DFT results

* RhPd5Sn2 in Pbam: DFT (r2SCAN) zz component of the Rh electric-field-gradient tensor in its principal axis system -4.85 ×10²¹ V/m², η of the EFG at Rh 0.50, zz component of the Sn electric-field-gradient tensor in its principal axis system 1.84 ×10²¹ V/m², η of the EFG at Sn 0.11
* monoclinic Cr$_2$TiS$_4$ in C2/m, monoclinic: DFT (r2SCAN) zz component of the Cr electric-field-gradient tensor in its principal axis system -0.83 ×10²¹ V/m², η of the EFG at Cr 0.05, absolute value of eQV_zz/h at the chromium nucleus 3.00 MHz, Cr NQR frequency ν$_{NQR}$ (highest line) 1.50 MHz, zz component of the Ti electric-field-gradient tensor in its principal axis system -2.69 ×10²¹ V/m², η of the EFG at Ti 0.73
* rhombohedral La$_2$(SeO$_4$)$_3$ in R$\bar{3}$c, rhombohedral: DFT (r2SCAN) zz component of the La electric-field-gradient tensor in its principal axis system 2.34 ×10²¹ V/m², η of the EFG at La 0.00, absolute value of eQV_zz/h at the lanthanum nucleus 11.7 MHz, La NQR frequency ν$_{NQR}$ (highest line) 2.50 MHz, zz component of the Se electric-field-gradient tensor in its principal axis system 0.84 ×10²¹ V/m², η of the EFG at Se 0.12
* tetragonal YTaFe$_2$ in P4/mmm, tetragonal: DFT (r2SCAN) zz component of the Y electric-field-gradient tensor in its principal axis system -9.90 ×10²¹ V/m², η of the EFG at Y 0.00, zz component of the Ta electric-field-gradient tensor in its principal axis system 22.8 ×10²¹ V/m², η of the EFG at Ta 0.00, absolute value of eQV_zz/h at the tantalum nucleus 1747 MHz, Ta NQR frequency ν$_{NQR}$ (highest line) 374 MHz
* tetragonal KNaIn$_2$Br$_8$ in I$\bar{4}$m2, tetragonal: r2SCAN+rVV10 zz component of the K electric-field-gradient tensor in its principal axis system 0.014 ×10²¹ V/m², η of the EFG at K 0.00, absolute value of eQV_zz/h at the potassium nucleus 0.020 MHz, K NQR frequency ν$_{NQR}$ (highest line) 0.010 MHz, zz component of the Na electric-field-gradient tensor in its principal axis system -0.169 ×10²¹ V/m², η of the EFG at Na 0.00
* monoclinic Pd$_5$Sb in C2/m, monoclinic: DFT (r2SCAN) zz component of the Sb electric-field-gradient tensor in its principal axis system 5.36 ×10²¹ V/m², η of the EFG at Sb 0.51, absolute value of eQV_zz/h at the antimony nucleus 70.4 MHz, Sb NQR frequency ν$_{NQR}$ (highest line) 20.2 MHz
* monoclinic Cs$_2$Rb$_2$RuO$_4$ in C2/m, monoclinic: DFT (r2SCAN) zz component of the O electric-field-gradient tensor in its principal axis system -1.92 ×10²¹ V/m², η of the EFG at O 0.23, absolute value of eQV_zz/h at the oxygen nucleus 1.19 MHz, O NQR frequency ν$_{NQR}$ (highest line) 0.353 MHz
* tetragonal TiTa$_2$O$_6$ in P4$_2$/mnm, tetragonal: r2SCAN+U zz component of the Ti electric-field-gradient tensor in its principal axis system -4.97 ×10²¹ V/m², η of the EFG at Ti 0.35, absolute value of eQV_zz/h at the titanium nucleus 29.7 MHz, Ti NQR frequency ν$_{NQR}$ (highest line) 6.27 MHz, zz component of the Ta electric-field-gradient tensor in its principal axis system 2.86 ×10²¹ V/m², η of the EFG at Ta 0.77
* rhombohedral Ti$_2$CuAl$_3$ in R$\bar{3}$m, rhombohedral: DFT (r2SCAN) zz component of the Ti electric-field-gradient tensor in its principal axis system -0.70 ×10²¹ V/m², η of the EFG at Ti 0.00, absolute value of eQV_zz/h at the titanium nucleus 4.17 MHz, Ti NQR frequency ν$_{NQR}$ (highest line) 0.893 MHz, zz component of the Cu electric-field-gradient tensor in its principal axis system 1.59 ×10²¹ V/m², η of the EFG at Cu 0.00
* monoclinic LiUI$_4$Cl$_2$ in C2, monoclinic: r2SCAN+rVV10 zz component of the Li electric-field-gradient tensor in its principal axis system 0.073 ×10²¹ V/m², η of the EFG at Li 0.12, absolute value of eQV_zz/h at the lithium nucleus 0.070 MHz, Li NQR frequency ν$_{NQR}$ (highest line) 0.035 MHz, zz component of the Cl electric-field-gradient tensor in its principal axis system -3.24 ×10²¹ V/m², η of the EFG at Cl 0.85
* orthorhombic Ca$_2$AlGe$_3$ in Pnma, orthorhombic: DFT (r2SCAN) zz component of the Al electric-field-gradient tensor in its principal axis system 1.31 ×10²¹ V/m², η of the EFG at Al 0.08, absolute value of eQV_zz/h at the aluminum nucleus 4.63 MHz, Al NQR frequency ν$_{NQR}$ (highest line) 1.39 MHz
* tetragonal Na$_2$CoH$_5$ in P4/mmm, tetragonal: DFT (r2SCAN) zz component of the Na electric-field-gradient tensor in its principal axis system 1.67 ×10²¹ V/m², η of the EFG at Na 0.51, absolute value of eQV_zz/h at the sodium nucleus 4.20 MHz, Na NQR frequency ν$_{NQR}$ (highest line) 2.19 MHz, zz component of the Co electric-field-gradient tensor in its principal axis system 16.0 ×10²¹ V/m², η of the EFG at Co 0.00